{"compound": "C6H16Al2Cl4N2", "space_group": "P-1", "method": "PET-OMAD-S+D3(BJ) (machine-learned potential)", "remark": "without LO-TO splitting", "highest zone-center phonon frequency [cm-1]": 3045}
{"compound": "Ga5Al2As3Sb4", "space_group": "R3m", "method": "SevenNet-0 (machine-learned potential)", "remark": "without LO-TO splitting", "highest zone-center phonon frequency [cm-1]": 315}